Computed values

r2SCAN gives Rh2PtYO6 [Cmmm] a density of 8.30 g/cm3, an energy above the convex hull of competing phases of 16 meV atom⁻¹, a cohesive energy of 5.39 eV atom⁻¹ and a Fermi-level density of states of 0.40 per eV per atom.
anisotropic Eliashberg theory in r2SCAN gives Nb4C3O2 [R-3m] a r2SCAN superconducting critical temperature from the anisotropic Eliashberg equations of 28.6 K.
r2SCAN predicts that Li2CaAs [R3m] has a heat of formation of -0.79 eV atom⁻¹.
r2SCAN+rVV10 predicts that In2SrAsP [Pnma] has a density of 5.20 g/cm3, an energy above the convex hull of competing phases of 3 meV atom⁻¹ and a cohesive energy of 3.55 eV atom⁻¹.
Boltzmann equation in r2SCAN, with Lu's mass set to 45 gives Lu2O3 [R-3c] (temperature: 300, mass of: Lu, mass: 45.0) a directionally averaged κL at 300 K from the r2SCAN phonon BTE with one element's mass altered of 16.98 W m-1 K-1, a lattice thermal conductivity along the most conductive direction at 300 K (BTE, r2SCAN, atomic mass of one element changed) of 17.47 W m-1 K-1, a smallest principal component of the lattice thermal conductivity tensor at 300 K from the Boltzmann transport equation with r²SCAN and a modified mass for one element of 15.99 W m-1 K-1, a r2SCAN-BTE phonon thermal conductivity anisotropy factor (highest/lowest direction) at 300 K after changing the atomic mass of one element of 1.09, a κ_lat (avg., isotopically pure, 300 K, r2SCAN-BTE, mass of one element modified) of 16.99 W m-1 K-1 and a mean relative phonon linewidth at 300 K (BTE, r2SCAN, one element's mass changed) of 1.20 %.
r2SCAN gives Sr2HfO4 [P42/ncm] a static k value of 20.1.
r2SCAN predicts that Pd2I3Br [C2221] has an average volume per atom of 32.8 A^3/atom.
r2SCAN predicts that Ni12Al7 [R-3] has an average volume per atom of 11.4 A^3/atom.
r2SCAN gives zincblende AgCl (no spin) a heat of formation of -0.59 eV atom⁻¹. Measurements on AgCl (Fm-3m) find a formation enthalpy of -127.07 kJ/mol, or -0.65849 eV/atom (298.15 K).
HSE06 gives YLa3O6 [Ia-3] a calculated direct band gap of 4.80 eV, a calculated energy gap including spin-orbit interaction of 4.54 eV, a density of 5.75 g/cm3 and an energy above the convex hull of competing phases of 21 meV atom⁻¹.
PBEsol predicts that Ni3H2Se [I4/mmm] has a magnetic moment of 0.00 μB per atom.
r2SCAN gives Mo2Ti(0001) [P-3m1] an E_surf of 2.73 J/m^2.